methylated amorphous SiO2 (a model of SiOCH), with 2.8 Si-CH3 and 1.4 OH per nm², reaction O-H* + Ru(dmpd)2 → O-Ru(dmpd)* + Hdmpd (Ru(dmpd)2 = bis(2,4-dimethylpentadienyl)ruthenium) at a full inhibitor layer of bis(dimethylamino)dimethylsilane (bound by SiMe2(NMe2)2 + H* → SiC4H12N* + C2H7N; 0.7 per nm²), 1.45 nm² cell, gas at 10 Pa / transition-state theory on optB88-vdW//r²SCAN+rVV10 (remark: not checked against measurements; a higher saddle may lie on the way; from a constrained structure, not a true saddle; one patch of a glass that a learned potential made; the slab may have a lower form; the true top may be higher; with estimated vibrations) / Arrhenius activation energy for reaction from the adsorbed state (250 °C): 2.85 eV / log10 of the forward rate constant from the adsorbed state (s⁻¹) at 250 °C: -13.1 / log10 of the reverse rate constant in s⁻¹ at 250 °C: 9.8 / base-10 logarithm of the reactive sticking coefficient, 250 °C: -23.6
amorphous Si₃N₄ with surface densities of 4.3 NH₂ and 4.3 NH per nm², reaction N-H* + MoCl5 → N-MoCl4* + HCl at a full inhibitor layer of benzoic acid (bound by PhCOOH + NH2* → C7H5O2* + NH3; 4.3 per nm²), less one molecule per cell,, 1.16 nm² supercell, gas pressure 10 Pa / transition-state theory on HSE06-D3(BJ)//r²SCAN+rVV10 (remark: not checked against measurements; its edge-sharing tetrahedra may be unusually reactive; its electronic state is in doubt; one patch of a glass that a learned potential made; the slab has a lower form; with estimated vibrations) / Arrhenius activation energy for reaction from the adsorbed state (400 °C): 1.82 eV / log10 of the forward rate constant from the adsorbed state (s⁻¹) at 400 °C: -2.9
bare (0001) face of ruthenium, reaction RuO4 → RuO3* + O* at a full inhibitor layer of hexafluoroacetylacetone (enol) (bound by Hhfac → C5HO2F6* + ½ H2; 2.5 per nm²), less one molecule per cell,, 1.57 nm² supercell, gas pressure 10 Pa / transition-state theory on optB88-vdW//r²SCAN+rVV10 (remark: not checked against measurements; from a constrained structure, not a true saddle; the inhibitors move aside, over an unknown barrier; with estimated vibrations) / Arrhenius activation energy for reaction from the adsorbed state (250 °C): 0.49 eV / log10 of the forward rate constant from the adsorbed state (s⁻¹) at 250 °C: 8.4 / log10 of the reverse rate constant in s⁻¹ at 250 °C: 4.6 / base-10 logarithm of the reactive sticking coefficient, 250 °C: 0.0